At the DLPNO-CCSD(T)/CBS//B3LYP-D4 plus ωB97M-V/SMD solvation level, the aqueous cleavage of the Si-Br bond of SiH2(SiH3)-Br (a cluster model of silicon after a halogen's etch) by HF2⁻ (3 further explicit waters, etchant at 1 mol/L, associative path) (remark: this method missed its lab check; the change with temperature is unreliable; rough, as its top isn't a saddle) shows a base-10 logarithm of the per-bond Eyring rate in s⁻¹ at 80 °C and an etchant concentration of 1 mol L⁻¹ of 7.6.
According to ωB97M-V/C-PCM//B3LYP-D4, the oxidation of the Si–H bond in the silicon cluster model Si(SiH3)2(OH)–H by ClO⁻ in aqueous solution (3 further explicit waters, etchant at 1 mol/L, multistep oxidation) (remark: this method missed its lab check; the change with temperature is unreliable; only the oxidant's O transfer was searched, and its Cl transfer may be much faster) has a base-10 logarithm of the per-bond Eyring rate in s⁻¹ at 80 °C and an etchant concentration of 1 mol L⁻¹ of 1.5.
According to ωB97M-V/C-PCM//B3LYP-D4, the aqueous Si(GeH3)(OH)F-GeH3 + F⁻ reaction (Si–Ge cleavage, SiGe cluster model) (3 further explicit waters, etchant at 1 mol/L, associative path) (remark: this method missed its lab check; the change with temperature is unreliable; ωB97M-V's barriers for Ge and SiGe are far above those from measured etch rates) has a base-10 logarithm of the per-bond Eyring rate in s⁻¹ at 80 °C and an etchant concentration of 1 mol L⁻¹ of 8.7.
According to PBE0-D3(BJ)/SMD//B3LYP-D4, HF2⁻-induced splitting of TaO(OH)2-OTaO(OH)2 (Ta2O5 model cluster) at its Ta–O bond under aqueous conditions (no further explicit waters, etchant at 1 mol/L, a path on which the metal first binds the new group) (remark: this method missed its lab check; the change with temperature is unreliable; rough, as its top isn't a saddle; the metal has fewer neighbors than in many solids, so may react far more easily than its film; the metal may hold too few waters; with so few waters the barrier may be far off; ωB97M-V's barriers on metals are below measured ones; forms with a further bridge, which can be much lower, were left out) has a base-10 logarithm of the per-bond Eyring rate in s⁻¹ at 80 °C and an etchant concentration of 1 mol L⁻¹ of 6.3.
According to DLPNO-CCSD(T)/CBS//B3LYP-D4 plus ωB97M-V/SMD solvation, aqueous-phase OH⁻ attack cleaving the B–O linkage of a B(OH)2-OSi(OH)3 cluster representing borosilicate glass (2 further explicit waters, etchant at 1 mol/L, associative path) (remark: this method missed its lab check; the change with temperature is unreliable) has a base-10 logarithm of the per-bond Eyring rate in s⁻¹ at 80 °C and an etchant concentration of 1 mol L⁻¹ of 5.0.
At the ωB97M-V/C-PCM//B3LYP-D4 level, the aqueous cleavage of the Si-N bond of Si(OH)3-NHSiH3 (a cluster model of silicon nitride) by water (no further explicit waters, etchant at 1 mol/L, direct path with no adduct) (remark: this method missed its lab check; the change with temperature is unreliable; ωB97M-V's Si-N barriers are far below those from measured etch rates) shows a log10 of the per-bond transition state theory rate in s⁻¹ at 80 °C in pure H2O of -8.5 and a log10 of the per-bond transition state theory rate in s⁻¹ at 160 °C in pure H2O of -5.3.
At the r2SCAN-D4/SMD//B3LYP-D4 level, the aqueous cleavage of the Si-N bond of SiF3-N(CH3)2 (a cluster model of SiCN) by acid hydrolysis with H3O⁺ (3 further explicit waters, etchant at 1 mol/L, associative path) (remark: this method missed its lab check; the change with temperature is unreliable; ωB97M-V's Si-N barriers are far below those from measured etch rates) shows a base-10 logarithm of the per-bond Eyring rate in s⁻¹ at 80 °C and an etchant concentration of 1 mol L⁻¹ of 4.7 and a base-10 logarithm of the per-bond Eyring rate in s⁻¹ at 160 °C and an etchant concentration of 1 mol L⁻¹ of 4.9.
At the ωB97M-V/SMD//B3LYP-D4 level, H2PO4⁻-induced splitting of Sn(OH)3-OSn(OH)3 (SnO2 model cluster) at its Sn–O bond under aqueous conditions (3 further explicit waters, etchant at 1 mol/L, a path on which the metal first binds the new group) (remark: this method missed its lab check; rough, as its top isn't a saddle; the metal has fewer neighbors than in many solids, so may react far more easily than its film; the metal may hold too few waters; ωB97M-V's barriers on metals are below measured ones; forms with a further bridge, which can be much lower, were left out) shows a base-10 logarithm of the per-bond Eyring rate in s⁻¹ at 25 °C and an etchant concentration of 1 mol L⁻¹ of 5.2.
According to LC-ωPBE-D3(BJ)/SMD//B3LYP-D4, the HF-mediated cleavage, with HCl, of the Si–N bond in the SiO_xN_y cluster Si(OSiH3)3–NHSiH3 in aqueous solution (3 further explicit waters, etchant at 1 mol/L, its parts already together, associative path) (remark: this method missed its lab check; the change with temperature is unreliable; ωB97M-V's Si-N barriers are far below those from measured etch rates) has a log10 of the Eyring rate constant per bond (s⁻¹) at 80 °C and 1 M preassociated etchant of 5.8.
According to PBE0-D3(BJ)/SMD//B3LYP-D4, OH⁻-induced splitting of In(OH)2(H2O)-PH2 (InP model cluster) at its In–P bond under aqueous conditions (6 further explicit waters, etchant at 1 mol/L, hydrolysis) (remark: this method missed its lab check; the change with temperature is unreliable; the metal has fewer neighbors than in many solids, so may react far more easily than its film; the metal may hold too few waters; ωB97M-V's barriers on metals are below measured ones) has a base-10 logarithm of the per-bond Eyring rate in s⁻¹ at 80 °C and an etchant concentration of 1 mol L⁻¹ of -2.9.
According to ωB97M-V/C-PCM//B3LYP-D4, the Si-Si cleavage reaction between F⁻(aq) and the Si(SiH3)F2-SiH3 cluster model of silicon (4 further explicit waters, etchant at 1 mol/L, associative path) (remark: this method missed its lab check; the change with temperature is unreliable) has a base-10 logarithm of the per-bond Eyring rate in s⁻¹ at 80 °C and an etchant concentration of 1 mol L⁻¹ of 4.2.
At the LC-ωPBE-D3(BJ)/SMD//B3LYP-D4 level, water attack on cluster-modeled TiO2 (Ti(OH)3-OTi(OH)3) with Ti-O bond rupture in aqueous solution (2 further explicit waters, in pure water, hydrolysis) (remark: this method missed its lab check; the change with temperature is unreliable; the metal has fewer neighbors than in many solids, so may react far more easily than its film; the metal may hold too few waters; ωB97M-V's barriers on metals are below measured ones; forms with a further bridge, which can be much lower, were left out) shows a log10 of the per-bond transition state theory rate in s⁻¹ at 80 °C in pure H2O of 4.0 and a log10 of the per-bond transition state theory rate in s⁻¹ at 160 °C in pure H2O of 3.9.
At the PBE0-D3(BJ)/SMD//B3LYP-D4 level, the aqueous-phase oxidation of SiH2(GeH3)-GeH3 (a cluster representing SiGe) at the Si-Ge bond by the HO2⁻ ion (6 further explicit waters, etchant at 1 mol/L, multistep oxidation) (remark: this method missed its lab check; the change with temperature is unreliable; ωB97M-V's barriers for Ge and SiGe are far above those from measured etch rates) shows a base-10 logarithm of the per-bond Eyring rate in s⁻¹ at 80 °C and an etchant concentration of 1 mol L⁻¹ of 3.7.
According to r2SCAN-D4/SMD//B3LYP-D4, Si-N bond breaking by H2O (aqueous, Si3N4 cluster model Si(NH2)2(OH)-NHSiH3) (4 further explicit waters, in pure water, associative path) (remark: this method missed its lab check; the change with temperature is unreliable; ωB97M-V's Si-N barriers are far below those from measured etch rates) has a log10 of the per-bond transition state theory rate in s⁻¹ at 80 °C in pure H2O of 4.4 and a log10 of the per-bond transition state theory rate in s⁻¹ at 160 °C in pure H2O of 4.1.
At the r2SCAN-D4/SMD//B3LYP-D4 level, breaking of the Sn–O bond in the SnO2 model compound Sn(OH)3-OSn(OH)3 by the HO2⁻ ion (its O–O bond remaining unbroken) under aqueous conditions (3 further explicit waters, etchant at 1 mol/L, a path on which the metal first binds the new group) (remark: this method missed its lab check; rough, as its top isn't a saddle; the metal has fewer neighbors than in many solids, so may react far more easily than its film; the metal may hold too few waters; ωB97M-V's barriers on metals are below measured ones; forms with a further bridge, which can be much lower, were left out) shows a base-10 logarithm of the per-bond Eyring rate in s⁻¹ at 25 °C and an etchant concentration of 1 mol L⁻¹ of 5.1.
According to r2SCAN-D4/SMD//B3LYP-D4, aqueous-phase scission of the indium–arsenic bond in In(OH)2(H2O)-AsH2 (a molecular model for InAs) by HF (2 further explicit waters, etchant at 1 mol/L, a path on which the metal first binds the new group) (remark: this method missed its lab check; the change with temperature is unreliable; the metal has fewer neighbors than in many solids, so may react far more easily than its film; the metal may hold too few waters; ωB97M-V's barriers on metals are below measured ones) has a base-10 logarithm of the per-bond Eyring rate in s⁻¹ at 80 °C and an etchant concentration of 1 mol L⁻¹ of -0.7.
According to r2SCAN-D4/SMD//B3LYP-D4, aqueous-phase HF2⁻-induced Zn–O cleavage of Zn(OH)(H2O)2–OGa(OH)2(H2O) (a cluster representing an oxide of In, Ga, Zn or Sn, such as IGZO or ITO) (3 further explicit waters, etchant at 1 mol/L, a path on which the metal first binds the new group) (remark: this method missed its lab check; the change with temperature is unreliable; another path, with a much lower barrier, may be taken instead; rough, as its top isn't a saddle; the metal has fewer neighbors than in many solids, so may react far more easily than its film; the metal may hold too few waters; ωB97M-V's barriers on metals are below measured ones; forms with a further bridge, which can be much lower, were left out) has a base-10 logarithm of the per-bond Eyring rate in s⁻¹ at 80 °C and an etchant concentration of 1 mol L⁻¹ of 9.5.
According to ωB97M-V/C-PCM//B3LYP-D4, water attack on cluster-modeled SiCN (SiF3-NHCH3) with Si-N bond rupture in aqueous solution (3 further explicit waters, in pure water, associative path) (remark: this method missed its lab check; the change with temperature is unreliable; ωB97M-V's Si-N barriers are far below those from measured etch rates) has a log10 of the per-bond transition state theory rate in s⁻¹ at 80 °C in pure H2O of 6.0 and a log10 of the per-bond transition state theory rate in s⁻¹ at 160 °C in pure H2O of 6.6.
At the r2SCAN-D4/SMD//B3LYP-D4 level, the aqueous cleavage of the Ga-Sb bond of GaCl2(H2O)-SbH2 (a cluster model of GaSb) by OH⁻ (3 further explicit waters, etchant at 1 mol/L, hydrolysis) (remark: this method missed its lab check; the change with temperature is unreliable; the metal has fewer neighbors than in many solids, so may react far more easily than its film; the metal may hold too few waters; ωB97M-V's barriers on metals are below measured ones) shows a base-10 logarithm of the per-bond Eyring rate in s⁻¹ at 80 °C and an etchant concentration of 1 mol L⁻¹ of -1.2.
According to LC-ωPBE-D3(BJ)/SMD//B3LYP-D4, the aqueous cleavage of the Si-N bond of Si(NH2)2(OH)-NH2 (a cluster model of silicon nitride) by F⁻ with NH4⁺ (3 further explicit waters, etchant at 1 mol/L, its parts already together, associative path) (remark: this method missed its lab check; the change with temperature is unreliable; ωB97M-V's Si-N barriers are far below those from measured etch rates) has a log10 of the Eyring rate constant per bond (s⁻¹) at 80 °C and 1 M preassociated etchant of 6.6.
At the LC-ωPBE-D3(BJ)/SMD//B3LYP-D4 level, SiH(SiH3)(OH)-SiH3 + H2O2 + F⁻ in water, oxidation at the Si-Si bond (cluster model of silicon) (3 further explicit waters, etchant at 1 mol/L, its parts already together, multistep oxidation) (remark: this method missed its lab check; the change with temperature is unreliable) shows a log10 of the Eyring rate constant per bond (s⁻¹) at 80 °C and 1 M preassociated etchant of -2.5.
At the r2SCAN-D4/SMD//B3LYP-D4 level, the aqueous cleavage of the Si-Br bond of Si(SiH3)3-Br (a cluster model of silicon after a halogen's etch) by water (helped by F⁻) (3 further explicit waters, etchant at 1 mol/L, associative path) (remark: this method missed its lab check; the change with temperature is unreliable; rough, as its top isn't a saddle) shows a base-10 logarithm of the per-bond Eyring rate in s⁻¹ at 80 °C and an etchant concentration of 1 mol L⁻¹ of 7.6.
At the PBE0-D3(BJ)/SMD//B3LYP-D4 level, the aqueous Ga(OH)2(H2O)-OGa(OH)2(H2O) + F⁻ reaction (Ga–O cleavage, Ga2O3 cluster model) (3 further explicit waters, etchant at 1 mol/L, a path on which the metal first binds the new group) (remark: this method missed its lab check; the metal has fewer neighbors than in many solids, so may react far more easily than its film; the metal may hold too few waters; ωB97M-V's barriers on metals are below measured ones; forms with a further bridge, which can be much lower, were left out) shows a base-10 logarithm of the per-bond Eyring rate in s⁻¹ at 25 °C and an etchant concentration of 1 mol L⁻¹ of 7.2.
At the ωB97M-V/C-PCM//B3LYP-D4 level, the aqueous cleavage of the Si-Si bond of SiH3-SiH3 (a cluster model of silicon) by HF2⁻ (4 further explicit waters, etchant at 1 mol/L, associative path) (remark: this method missed its lab check; the change with temperature is unreliable) shows a base-10 logarithm of the per-bond Eyring rate in s⁻¹ at 80 °C and an etchant concentration of 1 mol L⁻¹ of -2.7.